compound, symmetry, theory, enthalpy of formation [eV atom⁻¹], measured
Pr3Si2, P4/mbm, r2SCAN meta-GGA, -0.69, -
AgRuLa2N, P4/mmm, r2SCAN meta-GGA, -0.69, -
C2H11N9O8, Cc, r2SCAN+rVV10, -0.40, -
LiPb2OsO6, I4/m, r2SCAN meta-GGA, -1.36, -
Ir5Nb4Hf, P4/mmm, r2SCAN meta-GGA, -0.63, -
Zr3HfCN3, Pm-3m, r2SCAN meta-GGA, -1.72, -
Y6Ir5Au, Cmmm, r2SCAN meta-GGA, -0.87, -
Tb2CuB8O16, P21/c, r2SCAN+U, -2.83, -
Al2Au2Cu, Pmmn, r2SCAN meta-GGA, -0.29, -
Ru2CuO6, C2, r2SCAN+U, -1.04, -
ordered Cs0.5Rb0.5InBr4, I-4, r2SCAN+rVV10, -1.36, -
Tc2La2Cl, P6_3/mmc, r2SCAN+rVV10, -0.86, -
La5P4S, I4/mmm, r2SCAN+rVV10, -1.98, -
MoNaCs2Br6, Fm-3m, r2SCAN+U+rVV10, -1.59, -
Co5Zr4Sc, P4/mmm, r2SCAN meta-GGA, -0.33, -
Zr6CoPd2, P-62m, r2SCAN meta-GGA, -0.33, -
Cu3LaGe, Cmcm, r2SCAN meta-GGA, -0.35, -
Ir3Y2Ge5, Cmc2_1, r2SCAN meta-GGA, -0.74, -
Na3Cr3VO8, C2, r2SCAN+U, -2.31, -
Cr2Mn3C2, C2/c, r2SCAN meta-GGA, 0.05, -
RbNa2InBr6, R3, r2SCAN+rVV10, -1.49, -
IrBa8O2, C2/m, r2SCAN+rVV10, -1.08, -
BiInBa, Pnma, r2SCAN+rVV10, -0.70, -
Zr3Ir2Zn3, P-62m, r2SCAN meta-GGA, -0.59, -
Cm5PS4, R-3m, r2SCAN meta-GGA, -2.07, -
OsTcWSc, F-43m, r2SCAN meta-GGA, -0.33, -
AuMgLiS2, Pccm, r2SCAN meta-GGA, -1.09, -
UCaSr2S6, P2_1/c, r2SCAN+rVV10, -2.02, -
ordered Ba0.8Ca0.2Se, R-3m, r2SCAN+rVV10, -2.36, -
Cr4BaS7, P2_1/c, r2SCAN meta-GGA, -1.30, -
TcYCa2O6, P2_1/c, r2SCAN meta-GGA, -2.87, -
NpCl4, C2/m, r2SCAN+rVV10, -2.18, "NpCl4 (tetragonal, I41/amd): formation enthalpy = -992 kJ/mol, or -2.06 eV/atom (298 K)"